When substitutional phosphorus on the oxygen site (P_O) in quartz (silica) (#154) (charge +1, spin 1, about C1 symmetry, nucleus: O with 2 Si at 1.61 to 1.62 Å, 3.25 Å from the atom with the most spin) is calculated with HSE06 (remark: the ground state is unsure), the principal ¹⁷O hyperfine value (smallest in size) is -3.97 MHz, the principal ¹⁷O hyperfine value (middle in size) is -4.01 MHz, the principal ¹⁷O hyperfine value (largest in size) is -8.21 MHz and the core-polarization part of the isotropic ¹⁷O hyperfine coupling is 0.90 MHz.